Calculated properties

| formula | space group | system | functional | remark | result |
|---|---|---|---|---|---|
| PdSi | Pnma, no. 62 | off-center Cl on Pd's site | PBEsol | not checked against measurements; a lower pair with a displaced host atom isn't counted; only metastable, as the same atoms are lower as a pair | E_f − E_f,min for Cl sites, Pd-rich limit bounded by zero native defect formation energy 2.50 eV; formation energy relative to the most stable Cl site, at the midpoint of the chemical potential range 0.90 eV |
| gaseous TaF4(NiPr2) | - | name: (diisopropylamido)tetrafluorotantalum | ωB97M-V//ωB97X-D3(BJ) | not checked against measurements | vertical ionization energy 9.52 eV; vertical electron affinity (VEA) 0.10 eV; AEA 0.81 eV; vertical detachment energy (VDE) of the anion 1.56 eV |
| wurtzite AlN | P63mc | Ge on Al's site next to Ti on Al's site, charge +1, spin 1/2, about Cs symmetry, nucleus: Al with 4 N at 1.85 to 1.94 Å, 3.19 Å from the atom with the most spin, mean of 2 alike | DD-PBE0 on HSE06 geometries | - | quadrupole coupling constant CQ(²⁷Al) 5.80 MHz; net spin within the atom's Voronoi cell 0.005 electrons |
| a-Al2O3/a-InGaZn4O7 stack | - | O atom (bonded to 2 Zn at 1.89 to 1.93 Å and 1 In at 2.01 Å; 6.0 Å from the defect's centre; 6.3 Å into the amorphous InGaZn4O7 from the interface) at N on O's site with added H (charge +5; spin moment 1 μB; 6.7 Å into the amorphous InGaZn4O7 from the interface) in a stack | r2SCAN ΔSCF on HSE06 geometries | atoms' shifts narrowly missed their lab check; one small model of the interface; the mean of any spin-split line; includes a wider rearrangement of the stack; an unsure alignment; atoms move off their sites | O 1s binding energy shift with respect to the same atom without the defect 0.46 eV |
| wet-etch step in which OH⁻(aq) cleaves the Si-Si bond of SiH3-SiH3 (cluster model of Si) | - | extra explicit waters: 6, etchant: 1 M, mechanism: associative | DLPNO-CCSD(T)/CBS//B3LYP-D4 plus ωB97M-V/SMD solvation | this method missed its lab check | largest free energy barrier at 25 °C measured from the reactants or any preceding minimum 53.6 kJ/mol; log10 of the Eyring rate constant per bond (s⁻¹) at 25 °C and 1 M etchant 3.4 |
| transition state of oxygen in-diffusion at the Al–Ru-terminated RuAl(110) surface | - | end states: most stable surface site and most stable subsurface site down to 2.15 Å, moving atom: the most weakly adsorbed of 4 O per cell (5.3 nm⁻²), others remain adsorbed | rev-vdW-DF2 | - | frozen-host vibration frequency of the oxygen atom for the softer of its two modes transverse to the path 422 cm^-1; ν⊥(O) (higher of two modes perpendicular to the path, fixed host) 580 cm^-1 |
| bulk GaN (P63mc) in which boron occupies 6.25% of the gallium positions (impurity density 2.7×10²¹ cm⁻³) | - | periodic charge-neutral doping, pristine r2SCAN lattice constants, SOC not included | r²SCAN | not checked against measurements | host-core-aligned shift of the valence band maximum (VBM) with doping 0.038 eV; valence-band-edge spectral weight after doping 94 %; atom-projected weight of B at the valence band edge EV 0.1 %; shift of the conduction band minimum on doping, referenced to the host atomic cores -0.104 eV; remaining spectral weight at the bottom of the conduction band 95 %; CBM weight on B 3.3 % |
| bixbyite In2O3 | Ia-3, no. 206 | Ga_In-Mo_In complex, charge +2, spin 1/2, on the In site with 6 O at a mean 2.19 Å and the In site with 6 O at a mean 2.19 Å, about C1 symmetry, nucleus: In with 6 O at 2.12 to 2.29 Å, 3.38 Å from the atom with the most spin | r2SCAN on HSE06 geometries | - | e²Qq/h of ¹¹⁵In 117 MHz; net spin within the atom's Voronoi cell 0.011 electrons |
| W(110), with half a layer of O in threefold hollows (2×1) | - | recoil ejection of WO from the surface, kick along the outward normal to the group WO as a whole with ligands that it shared with its neighbours, which has 10 W-W and 2 O-W bonds to the surface and whose W lies 1.20 Å below the highest atom, 1.13 nm² cell at 0 K, one trajectory after a recoil of 10.74 eV, the departing fragment being the kicked atoms with any ligands that hung on them, less any that have broken away | r2SCAN molecular dynamics | - | sum of the atomic-sphere magnetic moments of the departing fragment at 202.41 fs 4.44 Bohr magnetons; sum of the atomic-sphere magnetic moments of the departing fragment at 268.41 fs 4.49 Bohr magnetons; sum of the atomic-sphere magnetic moments of the departing fragment at 349.4 fs 4.52 Bohr magnetons |
| amorphous In-Ga-Zn oxide (In:Ga:Zn = 1:2:1) | - | O atom (bonded to 1 In and 2 Ga at 1.82 to 2.20 Å), defect-free, quenched sample 7 | r2SCAN with semicore states | such values missed their lab check; a learned potential made the glass | nuclear quadrupole coupling constant C_Q of ¹⁷O 5.66 MHz |
| 4H-SiC | - | Be_Si-F_C complex, 4H polytype, charge 0, spin 1/2, on the hexagonal site of Si and the quasi-cubic site of C, about C1 symmetry, nucleus: F with 2 Si at 1.85 Å, part of the defect, 2.58 Å from the atom with the most spin | DD-PBE0 on HSE06 geometries | this charge is never the stable one | isotropic ¹⁹F hyperfine coupling constant 1462 MHz; axial component b of the fluorine-19 hyperfine interaction (A∥ = a_iso + 2b) 56.3 MHz; net spin within the atom's Voronoi cell 0.110 electrons |
| the gas-phase ligand exchange HfHI3 + SiH4 → HfH2I2 + SiH3I | - | - | PBE0-D3(BJ)//ωB97X-D3(BJ) | not checked against measurements | 298 K reaction enthalpy 122.6 kJ/mol |